a free-standing (-111) film of 6 cation layers cut from monoclinic (P21/c) Hf0.5Zr0.5O2 (Hf and Zr in alternate planes, bare, doped with 1 Ge for Hf per 44 Å² cell, dopants in the middle layers) was studied in one-shot HSE06 on r2SCAN+rVV10 orbitals and geometries (remark: not checked against measurements), where its solution energy E$_{sol}$ of Ge from rutile-type GeO$_{2}$, with release of monoclinic HfO$_{2}$ equals 1.132 eV per Ge.